First-principles data

With r2SCAN+rVV10, we obtain for cubic RbHgF₃ (100) on an orthorhombic CsCuO (100) substrate an interfacial work of separation of 1.05 J m-2, a d_min (film–substrate) of 2.17 angstrom and an interfacial dipole energy of 1.16 eV.
Calculations on monoclinic Al₂O₃ (100) on an orthorhombic RuP₂ (101) substrate with r2SCAN+rVV10 yield an interfacial work of separation of 0.635 J m-2, a d_min (film–substrate) of 2.57 angstrom and an interfacial dipole energy of -0.676 eV.
With r2SCAN+rVV10, we obtain for Pmn21 Cu2MgSiSe4(010) on P63/m LaBr3(10-10) an interfacial work of separation of 0.212 J m-2, a d_min (film–substrate) of 3.17 angstrom and an interfacial dipole energy of 0.0838 eV.
Calculations on cubic LaPd₃ (110) on a tetragonal La₂O₂Te (103) substrate with r2SCAN+rVV10 (remark: this method failed a lab check: work of separation) yield an interfacial work of separation of 1.63 J m-2.
Calculations on cubic Bi₂Sn₂O₇ (110) on a tetragonal Si₃Ge (112) [diamond structure (110)] substrate with r2SCAN+rVV10 yield an interfacial work of separation of 1.43 J m-2, a d_min (film–substrate) of 1.63 angstrom and an interfacial dipole energy of -0.0353 eV.
Calculations on face-centered cubic Pb (110) on a tetragonal SrCu₂O₂ (100) substrate with r2SCAN+rVV10 (remark: this method failed a lab check: work of separation) yield an interfacial work of separation of 0.815 J m-2.
With r2SCAN+rVV10, we obtain for δ-TaNi₃ (001) on a hexagonal BN (0001) substrate (remark: this method failed a lab check: work of separation) an interfacial work of separation of 0.781 J m-2.
Calculations on orthorhombic OsAs₂ (010) on a cuprite Cu₂O (111) substrate with r2SCAN+rVV10 yield an interfacial work of separation of 1.68 J m-2, a d_min (film–substrate) of 2.28 angstrom and an interfacial dipole energy of 0.237 eV.
With r2SCAN+rVV10, we obtain for tetragonal Ba₃In₂O₆ (001) on a cubic CaSe (100) substrate an interfacial work of separation of 1.28 J m-2, a d_min (film–substrate) of 2.39 angstrom and an interfacial dipole energy of -1.94 eV.
Calculations on hexagonal TaSi₂ (101̄0) on an orthorhombic CaBr₂ (110) substrate with r2SCAN+rVV10 (remark: this method failed a lab check: work of separation) yield an interfacial work of separation of 0.734 J m-2.
Calculations on polar orthorhombic ZrO₂ (100) on a cubic BeS (110) substrate with r2SCAN+rVV10 yield an interfacial work of separation of 0.687 J m-2, a d_min (film–substrate) of 1.61 angstrom and an interfacial dipole energy of -0.617 eV.
With r2SCAN+rVV10, we obtain for Fm-3m Rh2P(111) on P63/mmc Ti2GaN(0001) an interfacial work of separation of 4.34 J m-2, a d_min (film–substrate) of 2.23 angstrom and a contact potential difference of -0.133 eV.